At the LDA level, the PbGe (110) surface (space group F-43m) (slab thickness = 9.1 Å) shows an electron work function of 4.46 eV.
According to MACE-MPA-0 (machine-learned potential), SnGeO4 (space group P2) has a maximum zone-centre vibrational frequency of the computational cell of 789.6 cm⁻¹.
At the MACE-MPA-0 (machine-learned potential) level, sodium antimonite (NaSbO2) (space group C2/c) shows a lowest ω_opt(Γ) (< 0 if imaginary) of 21.39 cm⁻¹.
According to PBE, CuAlSn2O6 (space group R3) has an average DOS within approximately ±0.4 eV of the Fermi level of 0.143 states/eV per atom.
At the r²SCAN level, Se substituting for Sb (site 5 of 6) in InGaSb2 (space group P3m1) (1 out of 18) (remark: doubtful: it includes the strain energy of another functional's geometry) shows a substitution energy E_sub of -0.49 eV.
According to PBE+D3(BJ), Al2SeS (space group R3m) has a V/N of 22.9 Å^3/atom.
According to SevenNet-l3i5 (machine-learned potential), a neutral interstitial H atom in face-centered cubic silver (pure-element reservoirs, 27-atom supercell) has a formation energy of 0.50 eV.
At the PBEsol level, Na4AgAu3Te2Se2 (space group Fmm2) (remark: doubtful: the cell and its end members may not have kept one structure) shows an E_mix (ref. Na2Ag2TeSe and Na2Au2TeSe, both P4mm) of -3.064 meV/atom.
At the PBEsol level, MgZnCdO3 (space group Cm) (remark: doubtful: it includes the strain energy of another functional's geometry) shows an E_mix (ref. MgZn2O3 and MgCd2O3, both Cm) of -0.863 meV/atom.
According to MACE-MPA-0 (machine-learned potential), ZnCd5S2Se4 (space group R3) has a Voigt–Reuss–Hill shear modulus of 15.60 GPa, a modulus of elasticity (Hill average) of 41.94 GPa, a C11 of 66.23 GPa, a C12 of 37.85 GPa, a C13 of 28.64 GPa and a C33 of 80.64 GPa.
According to LDA, the GaAl3As3Sb (010) surface (space group Cm) (slab thickness = 10.2 Å) has an electron affinity (EA) of 4.68 eV.
According to PBEsol+D3, Sn3Se2S4 (space group P-1) has a hole eff. mass (directional harmonic avg.) of 0.671 m_e.
Experimentally, CuInSe2 (I-42d) has a band gap of 1.04 eV (chalcopyrite, 300 K). At the r²SCAN level, alpha-copper indium diselenide (remark: doubtful: so small a gap may close between the k-points) shows a calculated band gap of 0.05 eV.
When Tc (P63/mmc) is measured, a = 2.738, c = 4.394 Å (hcp, A3, 293 K) and the density is 11.5 g/cm³ (hex). According to PBE, hcp technetium (space group P63/mmc) has an a-axis lattice constant of 2.750 angstrom, a unit cell dimension c of 4.400 angstrom, a calculated density of 11.29 g/cm³, a nearest-neighbor distance averaged over all atoms of 2.713 angstrom and a shortest nearest-neighbor distance of 2.713 angstrom.
At the SevenNet-l3i5+D3(BJ) (machine-learned potential) level, Bi4Sn3GeO14 (space group R-3m) shows a bulk modulus of 174 GPa.
At the EAM (force field) level, the NiFe (10-10) surface (space group R-3m) (slab thickness = 5.1 Å) shows a surface energy σ of 1.79 J/m².